Q: What does r2SCAN shifted to the HSE06 gap give for tetragonal Ba2InO3Cl (P4/nmm)?
A: The ordinary refractive index at 589 nm is 1.95 and the refractive index along the c axis at 589 nm is 1.96.

Q: What does r2SCAN+rVV10 shifted to the HSE06 gap give for monoclinic strontium yttrium silver selenide Sr2YAgSe4 (P2/m)?
A: The principal refractive index at 589 nm (34° from a) is 2.56, the index of refraction for b-polarized light (589 nm) is 2.63 and the principal index of refraction at λ = 589 nm with vibration direction 15° from c is 2.65.

Task: estimate the r2SCAN+rVV10 shifted to the HSE06 gap result for Cs2HgPtCl6 (I4/mmm).
Answer: ordinary refractive index at 589 nm 2.04 and refractive index along the c axis at 589 nm 2.78

Task: estimate the r2SCAN shifted to the HSE06 gap result for orthorhombic K2Be2Si6O15 (Cmc21).
Answer: index of refraction for a-polarized light (589 nm) 1.52, index of refraction for b-polarized light (589 nm) 1.53 and refractive index along the c axis at 589 nm 1.53

Q: What does r2SCAN shifted to the HSE06 gap give for monoclinic neodymium copper magnesium selenide NdCuMgSe3 (P21/m)?
A: The principal refractive index at 589 nm (26° from a) is 2.88, the index of refraction for b-polarized light (589 nm) is 3.04 and the principal index of refraction at λ = 589 nm with vibration direction 13° from c is 3.09.

Task: estimate the r2SCAN+U+rVV10 shifted to the HSE06 gap result for monoclinic In2VCl2F2 (C2/m).
Answer: principal index of refraction at λ = 589 nm with vibration direction 22° from c 2.16, principal refractive index at 589 nm (12° from a) 2.30 and index of refraction for b-polarized light (589 nm) 2.70

Task: estimate the r2SCAN shifted to the HSE06 gap + SOC result for TlH3F4 (R-3c).
Answer: ordinary refractive index at 589 nm 1.57 and refractive index along the c axis at 589 nm 1.55

Task: estimate the r2SCAN+rVV10 shifted to the HSE06 gap result for C20H22O4 (C2).
Answer: principal refractive index at 589 nm (23° from a) 1.56, principal index of refraction at λ = 589 nm with vibration direction 26° from c 1.94 and index of refraction for b-polarized light (589 nm) 1.95

Q: What does r2SCAN shifted to the HSE06 gap + SOC give for rhombohedral rubidium bismuth indium bromide RbBiIn2Br6 (R3)?
A: The ordinary refractive index at 589 nm is 2.35 and the refractive index along the c axis at 589 nm is 2.31.

Task: estimate the r2SCAN shifted to the HSE06 gap + SOC result for rhombohedral potassium thallium bismuth chloride K2TlBiCl6 (R3).
Answer: ordinary refractive index at 589 nm 1.99 and refractive index along the c axis at 589 nm 1.98

Task: estimate the r2SCAN+rVV10 shifted to the HSE06 gap result for rhombohedral potassium thallium gallium chloride KTlGa2Cl8 (R-3).
Answer: ordinary refractive index at 589 nm 1.75 and refractive index along the c axis at 589 nm 1.76

Task: estimate the r2SCAN shifted to the HSE06 gap result for tetragonal copper oxide Cu2O (I41/amd).
Answer: ordinary refractive index at 589 nm 4.81 and refractive index along the c axis at 589 nm 3.40
Measurements on Cu2O (cuprite, Pn-3m) find a refractive index of 2.849 (298 K, red light) and a refractive index of 2.849 (red light).

Task: estimate the r2SCAN shifted to the HSE06 gap + SOC result for orthorhombic francium thallium arsenide Fr2TlAs (Amm2).
Answer: index of refraction for a-polarized light (589 nm) 2.82, index of refraction for b-polarized light (589 nm) 2.45 and refractive index along the c axis at 589 nm 3.07

Q: What does r2SCAN shifted to the HSE06 gap give for rhombohedral sodium thallium oxide NaTlO2 (R-3m)?
A: The ordinary refractive index at 589 nm is 2.32 and the refractive index along the c axis at 589 nm is 2.21.

Q: What does r2SCAN shifted to the HSE06 gap give for Rb2CrMoN4 (R3)?
A: The ordinary refractive index at 589 nm is 4.81 and the refractive index along the c axis at 589 nm is 4.77.

Task: estimate the r2SCAN+rVV10 shifted to the HSE06 gap result for In4As3P (Pmm2).
Answer: index of refraction for a-polarized light (589 nm) 3.73, index of refraction for b-polarized light (589 nm) 3.73 and refractive index along the c axis at 589 nm 3.72

Task: estimate the r2SCAN+rVV10 shifted to the HSE06 gap result for monoclinic C4H12N2O8SeU (C2/m).
Answer: principal index of refraction at λ = 589 nm with vibration direction 28° from c 1.64, index of refraction for b-polarized light (589 nm) 1.70 and principal refractive index at 589 nm (34° from a) 1.71

Q: What does r2SCAN+rVV10 shifted to the HSE06 gap give for trigonal rubidium potassium cerium chloride RbKCeCl6 (P-31c)?
A: The ordinary refractive index at 589 nm is 1.73 and the refractive index along the c axis at 589 nm is 1.71.

Task: estimate the r2SCAN+rVV10 shifted to the HSE06 gap result for La3SbSe6 (Cmc21).
Answer: index of refraction for a-polarized light (589 nm) 3.10, index of refraction for b-polarized light (589 nm) 3.33 and refractive index along the c axis at 589 nm 4.01

Q: What does r2SCAN+rVV10 shifted to the HSE06 gap give for CH3KN2O (Pbca)?
A: The index of refraction for a-polarized light (589 nm) is 1.65, the index of refraction for b-polarized light (589 nm) is 1.59 and the refractive index along the c axis at 589 nm is 1.67.

Q: What does r2SCAN shifted to the HSE06 gap give for monoclinic LiEuSiO4 (P21/c)?
A: The index of refraction for b-polarized light (589 nm) is 1.71, the principal index of refraction at λ = 589 nm with vibration direction 25° from c is 1.76 and the principal refractive index at 589 nm (48° from a) is 1.78.

Q: What does r2SCAN+U shifted to the HSE06 gap give for triclinic magnesium vanadium tungsten oxide Mg2VWO6 (P1)?
A: The index of refraction at 32° to the b-axis for a wavelength of 589 nm is 2.24, the principal refractive index at 589 nm (56° from a) is 2.22 and the principal refractive index at 589 nm (35° from a) is 2.73.

Q: What does r2SCAN shifted to the HSE06 gap give for tetragonal CaYbGe2N4 (I-4)?
A: The ordinary refractive index at 589 nm is 2.51 and the refractive index along the c axis at 589 nm is 2.42.

Task: estimate the r2SCAN+rVV10 shifted to the HSE06 gap result for monoclinic rubidium promethium dysprosium selenide Rb2PmDySe4 (P2/m).
Answer: n(589 nm, E ⊥ ab) 2.32, index of refraction for b-polarized light (589 nm) 2.48 and index of refraction for a-polarized light (589 nm) 2.49

Q: What does r2SCAN+U shifted to the HSE06 gap give for monoclinic lithium nickel tin oxide Li5Ni5Sn2O12 (C2)?
A: The principal refractive index at 589 nm (34° from a) is 2.01, the principal index of refraction at λ = 589 nm with vibration direction 23° from c is 2.62 and the index of refraction for b-polarized light (589 nm) is 2.73.

Q: What does r2SCAN+rVV10 shifted to the HSE06 gap give for triclinic C17H15BrO4 (P-1)?
A: The principal refractive index at 589 nm (15° from a) is 1.65, the principal index of refraction at λ = 589 nm with vibration direction 17° from c is 1.71 and the n(589 nm, E nearly ⊥ ac) is 1.95.

Q: What does r2SCAN+rVV10 shifted to the HSE06 gap give for triclinic ZrS2I2 (P-1)?
A: The principal index of refraction at λ = 589 nm with vibration direction 31° from c is 2.61, the index of refraction at 55° to the b-axis for a wavelength of 589 nm is 2.77 and the principal refractive index at 589 nm (28° from a) is 2.82.

Q: What does r2SCAN shifted to the HSE06 gap give for rhombohedral LiAg2SbCl6 (R3)?
A: The ordinary refractive index at 589 nm is 2.14 and the refractive index along the c axis at 589 nm is 2.09.

Task: estimate the r2SCAN+rVV10 shifted to the HSE06 gap result for monoclinic thallium plutonium selenide Tl5PuSe4 (C2/m).
Answer: principal refractive index at 589 nm (5° from a) 3.61, refractive index at 589 nm nearly normal to the ab plane 3.81 and index of refraction at 5° to the b-axis for a wavelength of 589 nm 4.00

Q: What does r2SCAN+rVV10 shifted to the HSE06 gap give for TlCu2TeCl8 (P-1)?
A: The principal index of refraction at λ = 589 nm with vibration direction 47° from c is 2.30, the index of refraction at 31° to the b-axis for a wavelength of 589 nm is 2.35 and the principal refractive index at 589 nm (32° from a) is 2.82.

Q: What does r2SCAN+rVV10 shifted to the HSE06 gap give for LaAlSe3 (C2/m)?
A: The principal refractive index at 589 nm (36° from a) is 2.72, the index of refraction for b-polarized light (589 nm) is 2.82 and the principal index of refraction at λ = 589 nm with vibration direction 36° from c is 2.82.

Task: estimate the r2SCAN+rVV10 shifted to the HSE06 gap result for monoclinic Rb3NpSb2Te6 (C2/m).
Answer: n(589 nm, E ⊥ ab) 3.21, index of refraction at 7° to the b-axis for a wavelength of 589 nm 4.14 and principal refractive index at 589 nm (7° from a) 4.19